Calculated properties

LaCrRuO6 (P-1)
functional: r²SCAN+U
E<sub>hull</sub>: 31 meV atom⁻¹
ρ: 5.53 g/cm3

Au10Zn2Bi (Fmmm)
functional: DFT-r2SCAN
density of states at the Fermi level with spin-orbit coupling: 0.32 per eV per atom

C<sub>20</sub>H<sub>14</sub>F<sub>2</sub> (P2<sub>1</sub>/c, no. 14)
functional: r²SCAN+SOC
spin splitting ΔE<sub>VB</sub>: 0.00 meV
α (VB spin splitting): 0.00 eV Å
spin-splitting energy ΔE (CB): 0.00 meV
conduction-band spin-splitting coefficient α: 0.00 eV Å

Cs<sub>2</sub>YGaCl<sub>6</sub> (P2<sub>1</sub>/c, no. 14)
functional: r²SCAN+rVV10
EFG V<sub>zz</sub> (Ga): 0.23 ×10²¹ V/m²
EFG asymmetry (Ga): 0.68
magnitude of C<sub>Q</sub>(Ga): 0.935 MHz
highest ν<sub>NQR</sub>(Ga): 0.502 MHz